Simulation summary

crystal & space group & theory & heat of formation [eV atom⁻¹] \\
\hline
TiWSi4 & F222 & PET-MAD-S 1.6 (machine-learned potential) & -0.39 \\